First-principles data

According to DFT (PBEsol), Rb2CaBr4 (010) (C2/m, #12) (thickness t = 10.8 Å) has a calculated bandgap of 3.69 eV. At the r2SCAN meta-GGA level, a neutral Sc vacancy in ScRu2P2 (I4/mmm) (25-atom cell) shows an average outward movement of the atoms coordinating the defect site of 0.011 Å and a largest displacement magnitude among host-lattice atoms of 0.071 Å. According to HSE06 hybrid DFT, 15R-zinc sulfide has a calculated largest energy gap near the Fermi level of 3.439 eV and a calculated gap between the highest occupied and lowest unoccupied levels of 3.439 eV. In the lab, ZnS (phase not stated) shows a band gap of 3.68 eV (bulk, approximate value). According to DFT (PBEsol), a (001) surface slab of NiCu (ca. 12 Å thick, outermost copper exchanged for silver) has a mean nearest-neighbor separation of 2.446 Å, a thickness between the outermost atoms of 11.15 Å and a distance from a substituted site to the nearest host atom in the film of 2.534 Å. At the r2SCAN+rVV10 level, Br incorporated on the O sublattice (Br_O) (site 1 of 3) in Ba2YFe3O8 (P4/mmm, #123) (doped with 6.25% bromine) (remark: not the ground state) shows a density of states within about 0.4 eV of the Fermi energy of 0.095 states/eV per atom, a spin polarization near the Fermi level of -25.24 %, a net spin magnetic moment per cell of 28.55 μ_B and a largest atomic spin magnetic moment of 3.817 μ_B. According to r2SCAN+D3(BJ), O incorporated on the N sublattice (O_N) (site 7 of 7) in In3GaAl3N7 (Cm, #8) (1 out of 21) has a calculated largest energy gap near the Fermi level of 1.162 eV and a calculated gap between the highest occupied and lowest unoccupied levels of 0.000 eV. According to r2SCAN meta-GGA, Zr incorporated on the Y sublattice (Zr_Y) in YMnNi4 (F-43m, #216) (1 out of 4) has a cell length a of 6.853 Å, a doped-site bond distance d_avg, averaged over the 16 nearest neighbours of 2.833 Å and a volumetric strain based on volume per atom of -1.528 %. According to r2SCAN+rVV10, Ba8Te4PS15 (Cm, #8) has a largest atomic spin magnetic moment of 0.338 μ_B. At the HSE06 hybrid DFT level, CsSrBiBr6 (11-20) (P312, #149) (thickness t = 15.3 Å) shows an electron affinity of 3.43 eV. According to r2SCAN+SOC, a neutral Ag vacancy in Sc4AuAg2In (R-3m) (32-atom cell, from the pure elements) (remark: doubtful: it includes the strain energy of another functional's geometry) has an energy of formation of 1.14 eV. At the mTASK level, a neutral vacancy on the Ti sublattice (V_Ti) (next to 3 N and 1 O) in Ti8N4O (P-4m2, #115) (cell size N_atoms = 26) (remark: doubtful: the average over energy may be far from the value at the Fermi level itself, and can even change the other way) shows a density of states within about 0.4 eV of the Fermi energy of 0.485 states/eV per atom. According to HSE06 hybrid DFT, Y3CoTe (010) (P2_1/m, #11) (thickness t = 3.9 Å) has a work function Φ of 2.65 eV.